Computed values

crystal & system & method & remark & result \\
\hline
clean α-quartz SiO$_{2}$(0001) with its dangling bonds closed by Si-O-Si linkages & reaction ZrCp(NMe2)3 → Zr(C5H5)(NMe2)2* + NMe2* (dissociative adsorption), 1.44 nm² surface cell & HSE06-D3(BJ)//r2SCAN+rVV10 with a ωB97M-V cluster correction & not checked against measurements & adsorption energy E$_{ads}$ of the reactant (negative = exothermic) -0.81 eV \\
clean (110) facet of GaAs & etch step *GaBr + HBr(g) → *GaBr-Br + H (on 1 As), where Br is shared with Ga (HBr splitting its H-Br bond; once the site has reacted with 1 HBr), 1.35 nm² supercell & r2SCAN+rVV10 & not checked against measurements & adsorption energy E$_{ads}$ before reaction (negative = exothermic) -0.77 eV; reaction energy ΔE$_{r}$ (product relative to isolated reactants) -0.55 eV \\
hydroxylated α-Al$_{2}$O$_{3}$ substrate, (0001) face, bridging OH site density 15.3 nm⁻² & reaction O-H* + V(NMe2)4 → O-V(NMe2)3* + HNMe2 (first ligand exchange), surface cell area 1.37 nm² & rev-vdW-DF2//r2SCAN+rVV10 & not checked against measurements & E$_{ads}$ before reaction (negative = bound) -0.66 eV; E(separated products) − E(separated reactants) -0.67 eV; best-site reaction energy including product desorption, from separated reactants to separated products (best of the sites found) -0.76 eV; E$_{rxn}$ with the gaseous product still adsorbed, relative to the separated reactants -1.18 eV; E$_{des}$ of the gaseous product 0.51 eV \\
bare Al(111) surface & reaction SiH4 → SiH3* + H* (dissociative adsorption), surface cell area 1.10 nm² & r2SCAN+rVV10 & not checked against measurements & E$_{ads}$ before reaction (negative = bound) -0.19 eV; ΔE$_{rxn}$ from the separated reactants to the product 0.17 eV \\
Si$_{0.5}$Ge$_{0.5}$(100)(2×1) with two H per dimer (one on each atom) & etch step Cl2(g) → Cl (on a further Si) + Cl (on the site's neighbour Si), with the surface's Si-Si parted, and Si-H formed (the first reaction of Cl2 near the Si-Si back bond of (*GeH)(*Si)2SiH), near the site: one Si that starts bonded to Si at 2.35, Ge at 2.38, Ge at 2.40 and Ge at 2.41 Å, 1.22 nm² cell & HSE06-D3(BJ)//r2SCAN+rVV10 & not checked against measurements; one random arrangement of the alloy & adsorption energy E$_{ads}$ before reaction (negative = exothermic) -0.30 eV; reaction energy ΔE$_{r}$ (product relative to isolated reactants) -1.74 eV \\
InN (000$\bar{1}$) face covered with adsorbed hydrogen & reaction Ga(CH3)3(g) + H* → Ga(CH3)2* + CH4(g) (exchange with a surface group; the molecule's C atom bonds to the surface group's H atom, and the rest of the molecule stays on the surface) at a surface N atom, three-quarters of the surface atoms H-terminated, A = 1.30 nm² per cell & RPBE//r2SCAN+rVV10 & not checked against measurements & E$_{ads}$ before reaction (negative = bound) -0.50 eV; E(separated products) − E(separated reactants) -0.17 eV; E$_{rxn}$ with the gaseous product still adsorbed, relative to the separated reactants -0.08 eV; E$_{des}$ of the gaseous product -0.10 eV \\
m-HfO$_{2}$($\bar{1}$11) carrying 2.3 terminal OH/nm², 2.3 bridging OH/nm² and 2.3 H$_{2}$O/nm² & reaction O-H* + Ta(NMe2)5 → O-Ta(NMe2)4* + HNMe2 (first ligand exchange), surface cell area 1.31 nm² & RPBE//r2SCAN+rVV10 & not checked against measurements & E$_{ads}$ before reaction (negative = bound) 0.88 eV; E(separated products) − E(separated reactants) 0.63 eV; best-site reaction energy including product desorption, from separated reactants to separated products (best of the sites found) 1.43 eV; E$_{rxn}$ with the gaseous product still adsorbed, relative to the separated reactants 1.36 eV; E$_{des}$ of the gaseous product -0.72 eV \\
clean Sc$_{2}$O$_{3}$(111), bixbyite (D5_3) structure & ligand transfer O* + SO2Cl2 → O-SO2Cl* + Cl*, which hands Cl to a top Sc atom (originally bonded to 5 O), surface unit cell of 1.67 nm² & ωB97M-V//r2SCAN+rVV10 & not checked against measurements & E$_{ads}$ before reaction (negative = bound) -1.03 eV \\
clean AlAs(001)-c(4×4)β & reaction HCl(g) → Cl* + H* (dissociative adsorption) at the two atoms of one dimer (bare As and bare As), the dimer is the middle one of its block, 1.28 nm² cell & HSE06-D3(BJ)//r2SCAN+rVV10 & not checked against measurements & adsorption energy E$_{ads}$ of the reactant (negative = exothermic) -0.24 eV; ΔE$_{rxn}$ (separated reactants → product) 0.52 eV \\
otherwise clean InAs(001) with the β2(2×4) reconstruction & reaction H2(g) + Cl* → H* + HCl(g) (exchange with a surface group; the molecule's H atom bonds to the surface group's Cl atom, and the rest of the molecule stays on the surface) at a surface In atom at the trench's edge, with an H-terminated As neighbour, 2.96 nm² supercell & rev-vdW-DF2//r2SCAN+rVV10 & not checked against measurements & E$_{ads}$ before reaction (negative = bound) -0.07 eV; E(separated products) − E(separated reactants) 1.22 eV; E$_{rxn}$ with the gaseous product still adsorbed, relative to the separated reactants 0.93 eV; E$_{des}$ of the gaseous product 0.28 eV \\
β-Si$_{3}$N$_{4}$(0001) terminated with 6.0 NH$_{2}$ and 6.0 NH groups per nm² & reaction N-SiF3* + NH3 → N-SiF2(NH2)* + HF (co-reactant's ligand exchange; following N-H* + SiF4 → N-SiF3* + HF; the grafted Si is bonded to one NH of the surface), 1.50 nm² surface cell & HSE06-D3(BJ)//r2SCAN+rVV10 with a CCSD(T) cluster correction & not checked against measurements & adsorption energy E$_{ads}$ of the reactant (negative = exothermic) -0.47 eV; net energy change from isolated reactants to isolated products 0.87 eV; net energy change for adsorption plus surface reaction, starting from separated reactants and excluding product desorption 0.23 eV; desorption energy E$_{des}$ of the gaseous product 0.64 eV \\
AlOF in amorphous form & ligand transfer F* + Al(C2H5)3 → C2H5* + AlF(C2H5)2, which hands C2H5 to a top Al atom (originally bonded to 4 F and 2 O), surface unit cell of 1.39 nm² & HSE06-D3(BJ)//r2SCAN+rVV10 & not checked against measurements; one site of one small amorphous model; the starting site has a lower form & E$_{ads}$ before reaction (negative = bound) -1.41 eV; energy of reaction between the separated reactants and the separated products 0.12 eV; energy change from the separated reactants to the products as adsorbed, desorption not included -1.42 eV; desorption energy (E$_{des}$) of the gas-phase product 1.53 eV \\
otherwise clean GaSb(110) & reaction AsH2C(CH3)3(g) + Cl* → AsHC(CH3)3* + HCl(g) (exchange with a surface group; the molecule's H atom bonds to the surface group's Cl atom, and the rest of the molecule stays on the surface) at a surface Ga atom, a neighbouring Sb bears H, 1.58 nm² cell & HSE06-D3(BJ)//r2SCAN+rVV10 & not checked against measurements & E$_{ads}$ before reaction (negative = bound) -1.48 eV; E(separated products) − E(separated reactants) 0.24 eV; E$_{rxn}$ with the gaseous product still adsorbed, relative to the separated reactants -0.34 eV; E$_{des}$ of the gaseous product 0.58 eV \\
fluorinated monoclinic ZrO$_{2}$($\bar{1}$11) surface at a F coverage of 18.0 nm⁻² & ligand transfer F* + SiCl3(CH3) → Cl* + SiFCl2(CH3), which hands Cl to a top Zr atom (originally bonded to 5 F and 3 O), surface unit cell of 1.33 nm² & HSE06-D3(BJ)//r2SCAN+rVV10 & not checked against measurements; the starting site has a lower form; the surface is metastable, as it has a lower form & E$_{ads}$ before reaction (negative = bound) -0.64 eV; energy of reaction between the separated reactants and the separated products -0.14 eV; energy change from the separated reactants to the products as adsorbed, desorption not included -0.37 eV; desorption energy (E$_{des}$) of the gas-phase product 0.23 eV \\
AlN (10$\bar{1}$0) surface, OH:Al = 1:1 and H:N = 1:1 in the top layer, OH on Al and H on N & reaction O-H* + WF6 → O-WF5* + HF (first ligand exchange), surface cell area 0.93 nm² & rev-vdW-DF2//r2SCAN+rVV10 & not checked against measurements; other bonds change too & E$_{ads}$ before reaction (negative = bound) -0.94 eV \\
hydrogen-terminated silicon (111) with one Si-H bond per top-layer atom & etch step (*Si)3SiBr + H2O(g) → (*Si)2SiBr(OH) + *SiH (H2O breaking the Si-Si back bond), 1.15 nm² supercell & RPBE//r2SCAN+rVV10 & not checked against measurements & adsorption energy E$_{ads}$ before reaction (negative = exothermic) 0.02 eV; reaction energy ΔE$_{r}$ (product relative to isolated reactants) 0.75 eV \\
bare anatase TiO2(001) & etch step CH2F2(g) → CH2 (on 2 O) + 2 F (each on 1 Ti), with the surface's Ti-O and Ti-O parted (CH2F2 breaking its C-F bond), 1.28 nm² cell & rev-vdW-DF2//r2SCAN+rVV10 & not checked against measurements; the surface is metastable, as it has a lower form & E$_{ads}$ before reaction (negative = bound) -0.49 eV; ΔE from the separated reactants to the product -4.05 eV \\
GaF3(01-12) at its fivefold site & ligand transfer F* + SiCl(CH3)3 → Cl* + SiF(CH3)3, which hands Cl to a top Ga atom (originally bonded to 5 F), 2.01 nm² cell & HSE06-D3(BJ)//r2SCAN+rVV10 & not checked against measurements & E$_{ads}$ before reaction (negative = bound) -1.13 eV; energy change from the separated reactants to the products as adsorbed, desorption not included -1.38 eV \\
clean (10$\bar{1}$0) facet of wurtzite-phase ZnO & reaction AlMe3 → AlMe2* + Me* (dissociative adsorption), surface cell area 1.34 nm² & ωB97M-V//r2SCAN+rVV10 & not checked against measurements & E$_{ads}$ before reaction (negative = bound) -2.49 eV; ΔE$_{rxn}$ from the separated reactants to the product -1.18 eV; reaction energy for the lowest-energy site found, from separated reactants to product -2.87 eV \\
W(110)-(2×1)-O surface (0.5 ML, threefold hollow sites) & reaction MeOH → OMe* + H* (dissociative adsorption), surface cell area 1.13 nm² & rev-vdW-DF2//r2SCAN+rVV10 & not checked against measurements & E$_{ads}$ before reaction (negative = bound) -0.81 eV; ΔE$_{rxn}$ from the separated reactants to the product -0.65 eV; reaction energy for the lowest-energy site found, from separated reactants to product -1.96 eV \\
GaN(0001) at θ(Cl) = 0.75 ML with respect to top-layer Ga & ligand transfer Cl* + Hacac → acac* + HCl, which hands acac to a top Ga atom (originally bonded to 3 N and 2 Cl), surface unit cell of 1.05 nm² & HSE06-D3(BJ)//r2SCAN+rVV10 & not checked against measurements; the polar slab has an unscreened field & E$_{ads}$ before reaction (negative = bound) -0.47 eV \\
H-terminated Ge(111) & reaction GeH3SiH3(g) + H* → SiH3* + GeH4(g) (exchange with a surface group; the two bonds swap partners) at a surface Ge atom, surface cell area 1.25 nm² & HSE06-D3(BJ)//r2SCAN+rVV10 & not checked against measurements & E$_{ads}$ before reaction (negative = bound) -0.36 eV; E(separated products) − E(separated reactants) -0.37 eV; E$_{rxn}$ with the gaseous product still adsorbed, relative to the separated reactants -0.62 eV; E$_{des}$ of the gaseous product 0.25 eV \\
bare Pt(111) & reaction O2 → O* + O* (dissociative adsorption), 1.07 nm² cell & rev-vdW-DF2//r2SCAN+rVV10 & not checked against measurements; its electronic state is in doubt & E$_{ads}$ before reaction (negative = bound) -0.72 eV; ΔE$_{rxn}$ from the separated reactants to the product -0.74 eV; reaction energy for the lowest-energy site found, from separated reactants to product -2.26 eV \\
amorphous InGaZnO4 with 6.9 OH per nm² & reaction O-MoF5* + H2O → O-MoF4(OH)* + HF (co-reactant's ligand exchange; following O-H* + MoF6 → O-MoF5* + HF; the grafted Mo is bonded to one O and one OH of the surface), 1.16 nm² cell & rev-vdW-DF2//r2SCAN+rVV10 & not checked against measurements; one patch of a glass that a learned potential made & E$_{ads}$ before reaction (negative = bound) -0.86 eV; E(separated products) − E(separated reactants) 0.08 eV; best-site reaction energy including product desorption, from separated reactants to separated products (best of the sites found) -0.07 eV; E$_{rxn}$ with the gaseous product still adsorbed, relative to the separated reactants -0.74 eV; E$_{des}$ of the gaseous product 0.82 eV \\